[rev-vdW-DF2] SiH3(NiPr2) adsorbed on the clean W(110) surface, coverage 0.88 per nm², reacted: split into SiC6H16N (on W) and H (on W), 1 C-H bond opened (remark: the same calculation in r2SCAN+rVV10 missed its lab check; other products may be lower): reactive adsorption energy from the gas (negative if exothermic) = -3.84 eV
[optB88-vdW//r2SCAN+rVV10] Cu (111), bare, bis(ethylcyclopentadienyl)ruthenium adsorbed on a full inhibitor layer of 1-octanethiol (bound by OctSH → C8H17S* + ½ H2; 6.1 per nm²), 1.48 nm² cell (remark: not checked against measurements): molecular adsorption energy (negative if bound) = -0.66 eV
[r2SCAN ΔSCF on r2SCAN+rVV10 geometries] amorphous InGaZnO4 surface at a coverage of 6.9 OH per nm², surface In atom (bonded to 4 O, and to 2 F of the adsorbate; 1.3 Å below the adsorbate-free surface's top heavy atom) beside intact adsorbed MoF6, coverage 0.86 per nm² (remark: its lab check passed, but had no case like this; one small patch, and a learned potential made the glass; the surface is metastable, as it has a lower form; its calibration, in a metal, may not carry over; at best metastable, as a reacted form is lower; a bond of the surface opens): core-level In 3d5/2 binding energy (from the vacuum level of the adsorbate-free surface, calibrated to one measured line) = 449.71 eV
[r2SCAN+rVV10] Ga-doped tetragonal (P42/nmc) Hf0.5Zr0.5O2 with Ga on 12.5% of cation sites and compensating vacancies on 3.12% of O sites, clamped to the polar phase's (111) plane at 0% biaxial strain, in its own lowest orientation, one quasi-random Hf14Zr14Ga4O62 cell (remark: this method missed its lab check; the tetragonal cell is distorted, and is tetragonal only on average; linear only in small fields): mean static permittivity (at fixed strain) = 29.8, static permittivity normal to the film (at fixed strain, with its fourfold axis at about 55° to the film's normal) = 34.6, lowest principal static permittivity (at fixed strain) = 23.3, middle principal static permittivity (at fixed strain) = 29.2, highest principal static permittivity (at fixed strain) = 36.7
[PBE0-D3(BJ)] gas-phase reaction Rh(acac)(chd) + H2 → RhH(chd) + Hacac, acac: acetylacetonato, chd: 1,3-cyclohexadiene (remark: not checked against measurements; the saddle lies below the separated products; oxidative addition wasn't searched): activation enthalpy at 298 K (one step, from separated reactants) = 91.9 kJ/mol, activation entropy at 298 K and 1 bar (one step, from separated reactants) = -101 J/(mol K)
[rev-vdW-DF2] SiFCH3* → SiCH3* + F* on Mo(110) (remark: this method missed its lab check): activation barrier from the adsorbed reactant = 0.16 eV
[optB88-vdW//rev-vdW-DF2] reaction Ru(C2H4)Cp(CO)2* → RuCp(CO)2* + C2H4* on Ru(0001) (remark: the same calculation in rev-vdW-DF2 missed its lab check; the barrier may be far too high, as the path may not begin at the reactant's lowest pose): activation barrier from the adsorbed reactant = 1.26 eV
[HSE] rutile SnO2 (P4_2/mnm, No. 136), As interstitial defect, in the lowest form on its migration path (remark: depends on the cell's size; a rival form or path lies close; not checked against measurements): lowest principal value of the elastic dipole (positive if it expands the crystal) (charge +3, Fermi level at the valence band top) = 15.6 eV, middle principal value of the elastic dipole (positive if it expands the crystal) (charge +3, Fermi level at the valence band top) = 18.5 eV, highest principal value of the elastic dipole (positive if it expands the crystal) (charge +3, Fermi level at the valence band top) = 28.3 eV
[ωB97M-V/SMD//B3LYP-D4 with no outer waters] aqueous [WF5(H2O)], octahedral, doublet: lowest Wiberg bond order from W to F = 0.66, highest Wiberg bond order from W to F = 0.79, Wiberg bond order from W to water = 0.44
[r2SCAN+rVV10] W/1T-PtS2 monolayer with one upper-face S monovacancy (one W atom, no substrate), where it lands from below: Bader charge of W = 1.19 e, shortest W-S distance = 2.25 Å, shortest W-Pt distance = 2.85 Å
[optB88-vdW//rev-vdW-DF2] elementary step CCHCHCO* + * → CHCHC* + CO* on Ni(111) (remark: the same calculation in rev-vdW-DF2 missed its lab check): activation barrier from the adsorbed reactant = 0.63 eV
[ωB97M(2)//PBE0-D3(BJ)] gas-phase reaction SnMe3(CH2SiMe3) → SnMe3 + CH2SiMe3: bond dissociation enthalpy at 298 K = 302.7 kJ/mol
[DD-RSH-CAM] 3R-MoS2 (R3m, No. 160), Ta interstitial defect (remark: a lower state may be missing; spin-orbit coupling matters here, and is left out; a less sure level; less sure for a partly filled d or f shell; a charge may not be stable; this method missed its lab check): transition level above valence band (+3/+2) = 0.44 eV, transition level below conduction band (+3/+2) = 0.94 eV, transition level above valence band (+2/+1) = 0.67 eV, transition level below conduction band (+2/+1) = 0.71 eV
[ωB97M-V//ωB97X-D3(BJ)] reaction IrCl(CO)2(g) + e⁻ → Ir(CO)2⁻(g) + Cl(g) (remark: not checked against measurements; unsure, as CCSD(T) disagrees): thermochemical threshold energy at 0 K = 2.16 eV
[rev-vdW-DF2] surface reaction CH3C(CH)NCCH3_ads → CH3C(CH)N_ads + CH3C_ads on CoSi2(111), Si termination (remark: not checked against measurements): reaction energy (each species adsorbed separately) = 0.30 eV
[r2SCAN + spin-orbit coupling + Boltzmann transport with a constant mean free path] CaAu2Si2 (I4/mmm, No. 139), r2SCAN structure (remark: the same calculation in r2SCAN missed its lab check): ordinary weak-field Hall coefficient at 295 K (negative if electron-like) (field along a) = -0.336 ×10⁻¹⁰ m³/C, ordinary weak-field Hall coefficient at 295 K (negative if electron-like) (field along c) = -0.626 ×10⁻¹⁰ m³/C, ordinary weak-field Hall coefficient at 295 K (negative if electron-like) (averaged over directions) = -0.432 ×10⁻¹⁰ m³/C